{"formula": "amorphous Al₂O₃ bearing 7.2 fluorine atoms per square nanometer", "case": "reaction Ru(PhEt)(Et-chd) → Ru(PhEt)* + Et-chd (Ru(PhEt)(Et-chd) = (1-ethyl-1,4-cyclohexadiene)(ethylbenzene)ruthenium), 1.11 nm² cell, gas at 10 Pa", "xc": "transition-state theory on r2SCAN+rVV10", "remark": "this method missed its lab check on sticking probabilities; a higher saddle may lie on the way; a lower path may exist; crowded by its periodic images; one patch of a glass that a learned potential made; the saddle may be that of another motion; the slab has a lower form", "log10 of the net rate per site in s⁻¹, ignoring competing reactions (150 °C)": -12.3, "log10 of the net rate per site in s⁻¹, ignoring competing reactions (250 °C)": -8.9, "log10 of the net rate per site in s⁻¹, ignoring competing reactions (350 °C)": -7.3, "log10 of the net rate per site in s⁻¹, ignoring competing reactions (450 °C)": -6.2}
{"formula": "amorphous HfO₂ surface with an OH density of 6.7 nm⁻²", "case": "reaction O-H* + SiCl4 → O-SiCl3* + HCl, 1.19 nm² cell", "xc": "ωB97M-V//r2SCAN+rVV10", "remark": "not checked against measurements; one patch of a glass that a learned potential made", "reaction energy (from the separated reactants to the adsorbed products) [eV]": -1.22, "reaction energy (from the separated reactants to the separated products) [eV]": -0.93, "desorption energy of the gaseous product [eV]": 0.29}
{"formula": "Si(100)-(2×1), with one H on each dimer atom, carrying the product of Si-H* + Ru(cymene)(chd) → Si-Ru(cymene)(chd·H)*", "case": "reaction Ru(cymene)(chd·H)* + H2 → Ru(chd·H)(H2)* + cymene (with further changes of bonds), 1.18 nm² cell", "xc": "ωB97M-V//r2SCAN+rVV10", "remark": "not checked against measurements; other bonds change too; the gaseous product is hardly bound there; the precursor's own reaction is doubtful", "reaction energy (from the separated reactants to the adsorbed products) [eV]": 0.36}
{"formula": "bare W(110)", "case": "reaction C2F3O* → CF3* + CO* at a full inhibitor layer of CF3COOH (bound by CF3COOH → C2OF3* + O* + ½ H2; 3.4 per nm²), 1.48 nm² cell", "xc": "transition-state theory on r2SCAN+rVV10", "remark": "this method missed its lab check on layers' densities and losses; the products may lie far above their lowest places; with estimated vibrations", "log10 of the reverse rate constant in s⁻¹ (250 °C)": 5.4}
{"formula": "ruthenium (0001) surface with an ordered (2×2) oxygen adlayer in hcp hollows at 1/4 monolayer coverage", "case": "reaction Ru(EtCp)2 → C14H17Ru* + H* (by C-H scission, on the surface's metal atoms; Ru(EtCp)2 = bis(ethylcyclopentadienyl)ruthenium) at a full inhibitor layer of butanethiol (bound by BuSH → C4H9S* + ½ H2; 5.7 per nm²), 1.76 nm² cell, gas at 10 Pa", "xc": "transition-state theory on optB88-vdW//r2SCAN+rVV10", "remark": "not checked against measurements; from a constrained structure, not a true saddle; with estimated vibrations", "log10 of the rate constant of the reaction from the adsorbed state in s⁻¹ (250 °C)": -42.8}
{"formula": "hydroxylated rutile SnO₂ (110) slab with 4.7 terminal OH/nm² and 4.7 bridging OH/nm²", "case": "reaction O-H* + RuCp2 → O-Ru(C5H5)* + CpH (RuCp2 = bis(cyclopentadienyl)ruthenium), 1.29 nm² cell, gas at 10 Pa", "xc": "transition-state theory on r2SCAN+rVV10", "remark": "this method missed its lab check on sticking probabilities; an electron probably moves on adsorption; other bonds change too; sensitive to the slab's thickness", "Arrhenius activation energy of the reaction from the adsorbed state (250 °C) [eV]": 1.69, "log10 of the prefactor of the reaction from the adsorbed state in s⁻¹ (250 °C)": 12.5, "log10 of the rate constant of the reaction from the adsorbed state in s⁻¹ (250 °C)": -3.9}
{"formula": "clean (100) surface of TiN", "case": "reaction [C6H5N]H* + Si2Cl6 → [C6H5N]Si(SiCl3)Cl2* + HCl at a full inhibitor layer of aniline (bound by aniline → C6H6N* + ½ H2; 4.5 per nm²), less one molecule per cell,, 1.78 nm² cell", "xc": "optB88-vdW//r2SCAN+rVV10", "remark": "not checked against measurements; from a constrained structure, not a true saddle", "transition-state energy (relative to the separated reactants) [eV]": 0.78, "activation barrier (from the adsorbed state) [eV]": 1.51}
{"formula": "Ru(EtCp)(NC4H4)-exposed amorphous TiO₂ (4.1 OH·nm⁻²) carrying O-Ru(EtCp)* from reaction with O-H*, with pyrrole released", "case": "H2 adsorbed, 1.46 nm² cell", "xc": "optB88-vdW//r2SCAN+rVV10", "remark": "not checked against measurements; one patch of a glass that a learned potential made", "molecular adsorption energy (negative if bound) [eV]": -0.19}
{"formula": "dried amorphous SiO₂ surface exposing strained Si sites (free OH density 1.4 nm⁻²)", "case": "reaction O-H* + Hf(MeCp)2Me(OMe) → O-Hf(MeCp)2Me* + MeOH (Hf(MeCp)2Me(OMe) = methoxo(methyl)bis(methylcyclopentadienyl)hafnium), 1.45 nm² cell", "xc": "r2SCAN+rVV10", "remark": "one patch of a glass that a learned potential made; the slab has a lower form", "Bader charge of the reacting H atom at the transition state [e]": 0.64, "Bader charge of the reacting Hf atom at the transition state [e]": 2.28}
{"formula": "hydroxylated wurtzite ZnO(0001) (5.6 bridging OH/nm²)", "case": "HfCl4 adsorbed on a full inhibitor layer of aniline (bound by aniline + OH* → C6H6N* + H2O; 4.9 per nm²), 1.44 nm² cell", "xc": "HSE06-D3(BJ)//r2SCAN+rVV10", "remark": "not checked against measurements; the polar slab has an unscreened field", "molecular adsorption energy (negative if bound) [eV]": -0.54}
{"formula": "clean Mo(110) surface", "case": "reaction ZnEt2 → ZnEt* + Et* (ZnEt2 = diethylzinc) at a full inhibitor layer of butanethiol (bound by BuSH → C4H9S* + ½ H2; 5.9 per nm²), less one molecule per cell,, 1.54 nm² cell, gas at 10 Pa", "xc": "transition-state theory on optB88-vdW//r2SCAN+rVV10", "remark": "not checked against measurements; from a constrained structure, not a true saddle; the product can fall back, so it assumes a further step that takes 1 s; the top may be a constrained point on the way into the layer; with estimated vibrations", "log10 of the net rate per site in s⁻¹, ignoring competing reactions (150 °C)": -0.8, "log10 of the net rate per site in s⁻¹, ignoring competing reactions (250 °C)": -2.3, "log10 of the net rate per site in s⁻¹, ignoring competing reactions (350 °C)": -4.1}
{"formula": "bare Cu(111)", "case": "reaction AlHMe2 → AlMe2* + H* (AlHMe2 = hydridodimethylaluminium) at a full inhibitor layer of aniline (bound by aniline → C6H6N* + ½ H2; 5.4 per nm²), less one molecule per cell,, 1.48 nm² cell", "xc": "rev-vdW-DF2//r2SCAN+rVV10", "remark": "not checked against measurements", "reaction energy (from the separated reactants to the adsorbed products) [eV]": -0.91}